DFT results

Task: estimate the transition-state theory on ωB97M-V//r2SCAN+rVV10 result for the reaction O-H* + MoOCl4 → O-MoOCl3* + HCl at a full inhibitor layer of ethanol (bound by EtOH + OH* → C2H5O* + H2O; 3.4 per nm²), less one molecule per cell, on OH-terminated amorphous SiO2 (4.1 OH nm⁻²) (10 Pa gas pressure, 1.45 nm² cell) (remark: not checked against measurements; an unconfirmed saddle; one patch of a glass that a learned potential made; the slab has a lower form; with estimated vibrations).
Answer: Arrhenius Ea of the reaction from the adsorbed state at 400 °C 1.02 eV, log10 of the rate constant from the adsorbed state in s⁻¹ at 400 °C 5.6, log10 of the reverse rate constant in s⁻¹ at 400 °C 9.2 and lg of the reactive collision probability at the surface at 400 °C -4.7

Task: estimate the HSE06//r2SCAN+rVV10 result for rearranged OH-terminated amorphous InGaZnO4 with 1.7 OH/nm² replaced by Br (surface area of 1.16 nm² per cell) (remark: one patch of a glass that a learned potential made).
Answer: change in vacuum level on surface modification, aligned to the potential in the slab interior 0.65 eV